Calculated properties

* Ag solute at the bcc Mo Σ5 (001) twist grain boundary, 0.99 nm² per solute atom: DFT-PBEsol (remark: the same calculation in r2SCAN missed its lab check) segregation energy at the most stable site, relative to a substitutional site in bulk Mo (negative = favorable segregation) -0.87 eV